DFT results

* NaAgGa2O4 in R-3m, 1/1 SL: B3LYP threshold energy for strong absorption (10 per micrometer) 4.659 eV, spectral reflectance at 589 nm 12.70 %, n(589 nm) 2.107, optical extinction coefficient at a wavelength of 589 nm 0.000, n(193 nm) 2.069, optical extinction coefficient at a wavelength of 193 nm 1.050
* Sb3O4Br in P4/mmm: evGW0@r2SCAN threshold energy for strong absorption (10 per micrometer) 3.307 eV, spectral reflectance at 589 nm 21.07 %, n(589 nm) 2.697, optical extinction coefficient at a wavelength of 589 nm 0.000, n(193 nm) 2.626, optical extinction coefficient at a wavelength of 193 nm 1.805
* Ca2HfS4 in I4/mmm: r2SCANh threshold energy for strong absorption (10 per micrometer) 2.837 eV, spectral reflectance at 589 nm 22.44 %, n(589 nm) 2.800, optical extinction coefficient at a wavelength of 589 nm 0.017, n(193 nm) 1.891, optical extinction coefficient at a wavelength of 193 nm 1.478
* LuAgF4 in P4/mmm: r2SCAN meta-GGA threshold energy for strong absorption (10 per micrometer) 6.386 eV, spectral reflectance at 589 nm 5.727 %, n(589 nm) 1.629, optical extinction coefficient at a wavelength of 589 nm 0.000, n(193 nm) 1.894, optical extinction coefficient at a wavelength of 193 nm 0.158
* bismuth niobate (BiNbO4) in C2, at the lattice parameters of BiVO4: DD-r2SCANH threshold energy for strong absorption (10 per micrometer) 6.442 eV, spectral reflectance at 589 nm 12.23 %, n(589 nm) 2.076, optical extinction coefficient at a wavelength of 589 nm 0.000, n(193 nm) 3.064, optical extinction coefficient at a wavelength of 193 nm 0.123
* Rb2NaAlCl6 in Fm-3m: HSEsol threshold energy for strong absorption (10 per micrometer) 7.274 eV, spectral reflectance at 589 nm 6.528 %, n(589 nm) 1.686, optical extinction coefficient at a wavelength of 589 nm 0.000, n(193 nm) 1.969, optical extinction coefficient at a wavelength of 193 nm 0.066
* YRbO2 in R-3m: EV93 threshold energy for strong absorption (10 per micrometer) 4.709 eV, spectral reflectance at 589 nm 9.740 %, n(589 nm) 1.903, optical extinction coefficient at a wavelength of 589 nm 0.076, n(193 nm) 2.093, optical extinction coefficient at a wavelength of 193 nm 0.823
* Cs2HgTe2 in I4/mmm: r2SCAN meta-GGA threshold energy for strong absorption (10 per micrometer) 3.103 eV, spectral reflectance at 589 nm 14.44 %, n(589 nm) 2.226, optical extinction coefficient at a wavelength of 589 nm 0.003, n(193 nm) 1.670, optical extinction coefficient at a wavelength of 193 nm 1.228
* RbCs2OCl in P4/mbm: DFT (PBEsol) threshold energy for strong absorption (10 per micrometer) 3.172 eV, spectral reflectance at 589 nm 9.935 %, n(589 nm) 1.916, optical extinction coefficient at a wavelength of 589 nm 0.083, n(193 nm) 2.088, optical extinction coefficient at a wavelength of 193 nm 0.798
* Li2SrPbAs2 in P-3m1, at the lattice parameters of Li2SrPbSb2: DFT (PBEsol) threshold energy for strong absorption (10 per micrometer) 0.937 eV, spectral reflectance at 589 nm 62.96 %, n(589 nm) 3.959, optical extinction coefficient at a wavelength of 589 nm 4.262, n(193 nm) 0.993, optical extinction coefficient at a wavelength of 193 nm 1.914
* Ba2AuInO4 in P4/mmm: rMGGAC threshold energy for strong absorption (10 per micrometer) 3.569 eV, spectral reflectance at 589 nm 14.56 %, n(589 nm) 2.234, optical extinction coefficient at a wavelength of 589 nm 0.000, n(193 nm) 1.970, optical extinction coefficient at a wavelength of 193 nm 0.935
* β-beryllium oxide: SOGGA11-X threshold energy for strong absorption (10 per micrometer) 11.91 eV, spectral reflectance at 589 nm 4.838 %, n(589 nm) 1.564, optical extinction coefficient at a wavelength of 589 nm 0.000, n(193 nm) 1.623, optical extinction coefficient at a wavelength of 193 nm 0.000; vs lab value: BeO (P63mc): refractive index 1.716 (powder, fired at 1300 C)
* YBiCu2O4 in P-3m1, 1/1 SL: HSE06 hybrid DFT threshold energy for strong absorption (10 per micrometer) 3.483 eV, spectral reflectance at 589 nm 14.00 %, n(589 nm) 2.196, optical extinction coefficient at a wavelength of 589 nm 0.000, n(193 nm) 2.084, optical extinction coefficient at a wavelength of 193 nm 1.249
* NaAgF2 in P63/mmc: r2SCAN meta-GGA threshold energy for strong absorption (10 per micrometer) 4.684 eV, spectral reflectance at 589 nm 6.213 %, n(589 nm) 1.664, optical extinction coefficient at a wavelength of 589 nm 0.000, n(193 nm) 1.651, optical extinction coefficient at a wavelength of 193 nm 0.508
* Mg5ZnO6 in P-6m2: mBJ threshold energy for strong absorption (10 per micrometer) 6.537 eV, spectral reflectance at 589 nm 4.937 %, n(589 nm) 1.571, optical extinction coefficient at a wavelength of 589 nm 0.000, n(193 nm) 1.733, optical extinction coefficient at a wavelength of 193 nm 0.148
* KNaCs2Se2 in P4mm: TASK threshold energy for strong absorption (10 per micrometer) 4.775 eV, spectral reflectance at 589 nm 7.567 %, n(589 nm) 1.759, optical extinction coefficient at a wavelength of 589 nm 0.000, n(193 nm) 1.943, optical extinction coefficient at a wavelength of 193 nm 0.715